[PBEsol ΔSCF on r2SCAN+rVV10 geometries] adsorbate-free Co(0001), C atom (in C2H5; bonded to 2 H and C, and to 3 Co of the surface) of the adsorbed product of the step ZnEt2 → ZnEt* + Et*, coverage 1.19 × 10¹⁴ cm⁻² (remark: its lab check passed, but had no case like this; the product may have lower forms): core-level C 1s binding energy (from the Fermi level, calibrated to one measured line) = 284.27 eV
[r²SCAN] a Si vacancy with added 2 H near the interface of pseudomorphic Si0.75Ge0.25 on Si(001), 3.4 Å into the Si from interface 1 (remark: one site in one model; this method missed its lab check): Si-H bond length (charge state 0) = 1.478 Å, harmonic Si-H stretch wavenumber (charge state 0) = 2221 cm-1, anharmonic Si-H stretch wavenumber (charge state 0) = 2138 cm-1, harmonic Si-D stretch wavenumber (charge state 0) = 1598 cm-1, anharmonic Si-D stretch wavenumber (charge state 0) = 1555 cm-1
[B2GP-PLYP-D3(BJ)//ωB97X-D3(BJ)] gas-phase dissociative electron attachment e⁻ + SbH(iPr)2 → SbH(iPr) + iPr⁻ (remark: not checked against measurements): thermochemical threshold energy at 0 K = 2.50 eV
[rev-vdW-DF2] the reaction Co(cyclo[CCHCHCHCH])(CO)2* → Co(CO)2* + cyclo[CCHCHCHCH]* on Co/Si-terminated CoSi2(110) (remark: this method puts whole depositions too far uphill): reaction energy (each species adsorbed separately) = 0.25 eV
[DD-PBE0 on HSE06 geometries] m-zirconia, N-on-O substitution paired with a Ta-on-Zr substitution, charge -1, spin 1/2, on the O site with 4 Zr at a mean 2.21 Å, about C1 symmetry, nucleus: Zr with 7 O at 2.05 to 2.29 Å, 3.48 Å from the atom with the most spin (remark: not checked against measurements): quadrupole coupling eQVzz/h of ⁹¹Zr = -21.0 MHz
[binary-encounter-Bethe (BEB) theory on G0W0 levels//ωB97X-D3(BJ)] gaseous ZrCp(OH)2, name: (cyclopentadienyl)dihydroxozirconium (remark: not checked against measurements): peak total electron-impact ionization cross section = 21.8 Å², electron energy at the peak of the ionization cross section = 74 eV
[RPBE on rescaled r2SCAN geometries] rhodium silicide (RhSi) (Pnma, #62), bound Cl–vacancy pair, with the vacancy on the Rh site,, Cl coordination: 4 Si + 1 Rh (remark: not checked against measurements): binding energy of interstitial Cl to the vacancy (positive if they attract, without zero-point energy) = 3.61 eV, binding energy of interstitial Cl to the vacancy (positive if they attract, with zero-point energy from r2SCAN) = 3.61 eV
[rev-vdW-DF2] hydroxylated (101) face of α-cristobalite SiO2 with 4.9 OH nm⁻² present as single silanols, band of the scissor of CH2 bonded to two C (mixed with the bend of CH bonded to two C and Ir; C-C stretch of CH bonded to two C and Ir; 5 modes per cell) at the reacting site after the step O-H* + Ir(EtCp)(cod) → O-Ir(cod)* + EtCpH (cod = 1,5-cyclooctadiene), 1.6 nm² supercell (remark: such values missed their lab check in r2SCAN+rVV10; the product may have lower forms): harmonic wavenumber (intensity-weighted mean) = 1432 cm-1
[ωB97M-V//ωB97X-D3(BJ)] gas-phase conversion of VCl4 to V(SiH3)Cl3 via silylation by SiH4 with release of HCl: Eckart tunneling factor at the highest transition state (100 °C) = 1.3, Eckart tunneling factor at the highest transition state (200 °C) = 1.2, Eckart tunneling factor at the highest transition state (300 °C) = 1.1, Eckart tunneling factor at the highest transition state (400 °C) = 1.1
[HSE06] amorphous SnO2 containing an H_i defect, N = 156 atoms, sample 3 (remark: a learned potential made the glass; the activation energy is too high, to judge by measurements on In-Ga-Zn oxides): long-range migration barrier from the deepest site (charge +1) = 1.20 eV
[HSE06] ferroelectric orthorhombic hafnium oxide, C-on-O substitution paired with a Zr-on-Hf substitution, charge +1, spin 1/2, on the O site with 4 Hf at a mean 2.18 Å, about C1 symmetry, nucleus: Zr with 7 O at 1.97 to 2.80 Å and 1 C at 2.25 Å, part of the defect, 2.25 Å from the atom with the most spin (remark: the electron may be partly the host's own): quadrupole coupling eQVzz/h of ⁹¹Zr = 49.6 MHz, field-gradient asymmetry η = 0.58, net spin on the atom (in its Voronoi cell) = 0.001 electrons, net s spin on the atom (in its PAW sphere) = -0.001 electrons, net d spin on the atom (in its PAW sphere) = -0.001 electrons
[LDA] monoclinic ZrO2 (P21/c) with Ca on 3.12% of its metal sites, 1.56% of its O sites vacant as charge compensation and an extra 3.12% vacant without it, zero external stress, random alloy modelled by one Zr31CaO61 SQS (remark: not checked against measurements; a structure wasn't relaxed in its final electronic state; sensitive to the k-mesh or electronic state): energy relative to the polar Pca21 phase = -28.3 meV per formula unit
[RPBE] silicon diffusion along the CSL heterointerface of Ru(0001) and Ti-terminated TiN(111), surface cell ratio 16:13, misorientation 13.9°, ε1 = 0.3% and ε2 = 0.3% in TiN (remark: the same calculation in r2SCAN missed its lab check; an idealized interface): energy of the substitutional Si above the most stable state of Si there = 0.00 eV, energy of the pair of substitutional Si and a vacancy on Ru sites above the most stable state of Si there = 1.39 eV
[r²SCAN] (Mg, Zr)-codoped w-AlN with Mg on 8.33% and Zr on 8.33% of cation sites, (0001) thin film, +3% epitaxial strain, one Al40Mg4Zr4N48 SQS supercell, lowest unconstrained path found for ferroelectric switching of 48 f.u. (remark: not checked against measurements): switching barrier = 62.5 meV per formula unit
[r2SCAN-D4//ωB97X-D3(BJ)] the gas-phase abstraction Nb(CH3O)5 + CH3 → Nb(CH3O)4(HCHO) + CH4 (remark: the same calculation in ωB97M-V missed its lab check on activation energies): activation enthalpy at 298 K (from separated reactants, doublet path) = 22.5 kJ/mol
[r²SCAN] amorphous In-Ga-Zn oxide (In:Ga:Zn = 2:3:1), Ga atom (neighbours O at 1.82, 1.91 and 1.92 Å; H at 1.61 Å; nearest metal Ga at 2.87 Å; 1.62 Å from the defect) at an O vacancy holding one H (charge +1; as H on metal; the missing O was bonded to 2 Ga and 1 Zn; nearest metals Ga at 1.7 Å, Ga at 1.7 Å, Zn at 2.6 Å, Ga at 3.5 Å and Zn at 3.5 Å) (remark: not checked against measurements; a learned potential made the glass; includes a lasting rearrangement of the glass; without the cell's charged background, about 0.2 eV higher per unit of positive charge; with the core hole its sign may differ): initial-state Ga 1s binding-energy shift (relative to its element's mean in the defect-free film) = 0.43 eV, initial-state Ga 1s binding-energy shift (relative to the same atom without the defect) = 0.03 eV
[rev-vdW-DF2] AbBcA BaCcB-stacked bilayer In2S3 (α-In2Se3 structure) with the tetrahedral sides facing outward, compressive normal stress of 2 GPa across the layers, letters run bottom to top, capital letters denote anions (remark: not checked against measurements; a layer's own planes slip at some shifts, so it may keep its form only by symmetry): interlayer spacing between the facing atomic planes = 2.622 Å, electrostatic potential step (vacuum above minus below) = 20.3 mV, interlayer shear mode of rigid layers = 21.7 cm-1, interlayer breathing mode of rigid layers = 37.0 cm-1, mean electrostatic potential at the upper layer's atoms minus the lower's = 19.7 mV
[r2SCAN+rVV10] bare anatase TiO2(001), etch step HCl(g) → Cl (on 1 Ti) + H (on 1 O), with the surface's Ti-O parted (HCl splitting its H-Cl bond, starting over Ti and O), 1.28 nm² cell (remark: not checked against measurements; no saddle was found; the surface is metastable, as it has a lower form): activation barrier (from the start of the path) = 0.00 eV
[rev-vdW-DF2] CH3 adsorbed on Ru(0001) precovered with 1.3 dmpd per nm², 1.59 nm² cell, dmpd: 2,4-dimethylpentadienyl: shortest bond from adsorbate C to surface Ru = 2.28 Å, C-H bond length within the adsorbate = 1.12 Å
[r2SCAN+rVV10] Y2Si2O7 glass, reaction Si-O + HF → Si-F + H-O of one molecule with one Si-O bond, at one 1.57 Å bond picked for a low transition state, with the attacked Si bonded to 4 O, and the leaving O to 1 Si and 2 Y at angles of 125° and 140° to the bond, with the molecule beside it, before it reacts (remark: a learned potential made the glass; other bonds change too): Bader charge of the attacked Si = 3.23 e, Bader charge of the leaving O = -1.56 e, Bader charge of the molecule's F = -0.82 e, Bader charge of the transferred H = 0.74 e
[harmonic transition-state theory on rev-vdW-DF2] reaction Ir(MeCp)(chd)* + O* → Ir(MeCp)* + cyclo[CH(O)CHCH2CH2CHCH]* on Ir(211), chd: 1,3-cyclohexadiene (remark: this method missed its lab check on barriers; an adsorbate's ring lies on the surface, and has nearly left its metal; a much lower path may exist; only an estimate, as no saddle converged): log10 of the forward rate constant in s⁻¹ (200 °C, per site at unit coverages) = -17.5, log10 of the forward rate constant in s⁻¹ (300 °C, per site at unit coverages) = -12.1, log10 of the forward rate constant in s⁻¹ (400 °C, per site at unit coverages) = -8.3
[r2SCAN+rVV10//rev-vdW-DF2] surface reaction WCl6* → WCl5* + Cl* on silicon-terminated tetragonal WSi2(112) precovered with 4.8 CH3/nm², 1.24 nm² surface supercell (remark: this method puts whole depositions too far uphill; includes a transfer of charge that depends on the cell, and is probably overstated; an adsorbed state may be short-lived): reaction energy (each species adsorbed separately) = 0.19 eV
[LAK on r2SCAN geometries] amorphous Ga-Zn-O with Ga:Zn = 1:5, O atom (bonded to 1 Ga and 2 Zn; 3.64 Å from the defect) at interstitial H (charge +1; as a hydroxyl; nearest metals Zn at 2.3 Å, Zn at 2.4 Å, Zn at 2.4 Å, Ga at 2.6 Å and Zn at 3.1 Å) (remark: such values missed their lab check; a learned potential made the glass; includes a lasting rearrangement of the glass): quadrupole coupling C_Q of ¹⁷O = 4.38 MHz
[r²SCAN] rock-salt magnesium oxide, F-on-O substitution paired with an interstitial H atom, charge 0, C3v symmetry, local vibrational mode: the 2nd highest of 2: isotope shift of the harmonic wavenumber (D in place of the defect's H) = -380.3 cm-1, harmonic H/D wavenumber ratio (D in place of the defect's H) = 1.378